Task: estimate the PET-OMat-S (machine-learned potential) result for Ti2NbSn (P4/mmm).
Answer: lowest optical phonon at the zone centre (negative if imaginary) 135.2 cm⁻¹

Q: What does DFT (PBEsol) give for Ag2CdSiSSe3 (Cm) (+2% biaxial strain in the (001) plane)?
A: The lowest optical phonon at the zone centre (negative if imaginary) is 28.31 cm⁻¹.

Q: What does r²SCAN+D3(BJ) give for gamma-GaSe (+1.6% [112̄0] uniaxial strain, lateral dimensions fixed)?
A: The lowest optical phonon at the zone centre (negative if imaginary) is 59.05 cm⁻¹.

Task: estimate the PET-MAD-S 1.6+D3(BJ) (machine-learned potential) result for In₃P₂As (P6₃mc).
Answer: lowest optical phonon at the zone centre (negative if imaginary) 29.56 cm⁻¹, mean lattice thermal conductivity at 300 K 32.86 W/(m K), lattice thermal conductivity across the c axis at 300 K 34.01 W/(m K), lattice thermal conductivity along the c axis at 300 K 30.56 W/(m K) and mean lattice thermal conductivity at 300 K with a single isotope of each element 32.97 W/(m K)